Within r2SCAN+rVV10, rhombohedral intermetallic Li6TlSn [R-3m, #166] is found to have a calculated Eg of 0.00 eV.